First-principles data

amorphous InGaZnO4 (cooled at 270 K/ps), Ga atom (neighbours O at 1.85, 1.90, 1.97 and 2.02 Å; H at 1.72 Å; nearest metal Ga at 2.88 Å; 1.72 Å from the defect) at interstitial H (charge -1; as H on metal; nearest metals Ga at 1.7 Å, In at 2.0 Å, In at 2.7 Å, Ga at 3.1 Å and Ga at 3.1 Å) | HSE06 on r2SCAN geometries (remark: such values missed their lab check; a learned potential made the glass; usually not the lowest form at this charge) | ⁷¹Ga quadrupolar coupling constant C_Q 6.3 MHz | quadrupolar asymmetry parameter η<sub>Q</sub> 0.65
Ga<sub>2</sub>O<sub>3</sub> with an amorphous structure, Ga atom (bonded to 4 O; 2.65 Å from the defect) at interstitial H (charge +1; as a hydroxyl; nearest metals Ga at 2.4 Å, Ga at 2.5 Å, Ga at 2.6 Å, Ga at 2.6 Å and Ga at 2.7 Å) | LAK on r2SCAN geometries (remark: such values missed their lab check; a learned potential made the glass) | ⁷¹Ga quadrupolar coupling constant C_Q 38.0 MHz
amorphous In-Ga-Zn-O (In:Ga:Zn = 1:3:2), Ga atom (bonded to 4 O at 1.85 to 1.87 Å), quenched structure 1, no defects | LAK on r2SCAN geometries (remark: such values missed their lab check; a learned potential made the glass) | ⁷¹Ga quadrupolar coupling constant C_Q 22.1 MHz
amorphous In-Ga oxide (In:Ga = 2:1), Ga atom (with a share of the trapped electrons; neighbours O at 1.84, 1.91 and 1.95 Å; nearest metal In at 2.92 Å; 2.02 Å from the defect) at an O vacancy (charge 0; the missing O was bonded to 1 In and 2 Ga; nearest metals Ga at 2.0 Å, In at 2.1 Å, Ga at 2.3 Å, In at 2.4 Å and In at 3.2 Å) | LAK on r2SCAN geometries (remark: such values missed their lab check; a learned potential made the glass) | ⁷¹Ga quadrupolar coupling constant C_Q -14.2 MHz | quadrupolar asymmetry parameter η<sub>Q</sub> 0.84